Computed values

| Formula | Theory | Remark | Result |
|---|---|---|---|
| monoclinic La2Si2O7(011) on tetragonal AlGaAs2(112) [zincblende (110)] | r²SCAN+rVV10 | - | interfacial work of separation 0.82 J/m²; shortest distance across the interface 1.80 Å; interface dipole potential -1.16 eV |
| P4/nmm Ta2Se(001) on Cmc21 SrBi2Ta2O9(100) | r²SCAN+rVV10 | this method failed a lab check: work of separation | interfacial work of separation 0.35 J/m² |
| P-3m1 La2O3(0001) on F-43m GaAs(111)B | r²SCAN+rVV10 | - | interfacial work of separation 0.99 J/m²; shortest distance across the interface 1.81 Å; interface dipole potential -1.01 eV |
| cubic ScPd3(110) on rhombohedral RbNdO2(10-14) | r²SCAN+rVV10 | this method failed a lab check: work of separation | interfacial work of separation 1.41 J/m² |
| orthorhombic perovskite YScO3(001) on tetragonal ZnGeAs2(110) | r²SCAN+rVV10 | - | interfacial work of separation 1.40 J/m²; shortest distance across the interface 1.87 Å; interface dipole potential -1.03 eV |
| R-3c IrF3(11-20) on P-3m1 Mg3Sb2(10-11) | r²SCAN+rVV10 | - | interfacial work of separation 2.61 J/m²; shortest distance across the interface 1.88 Å; interface dipole potential 2.67 eV |
| Pm-3m ThTe(100) on I41/amd TiO2(112) | r²SCAN+rVV10 | this method failed a lab check: work of separation | interfacial work of separation 3.25 J/m² |
| Mg(0001)/caesium chloride-type RuSi(110) | r²SCAN+rVV10 | - | interfacial work of separation 2.18 J/m²; work of adhesion (capped at twice the metal surface energy) 1.33 J/m²; contact angle 0 deg; interface distance d_int 2.33 Å |